We ran MS2 on Sc₃LaS₄ [Pm3̄m, #221] (+1.5% (001) biaxial strain) and found that its calculated band gap E_g is 0.00 eV.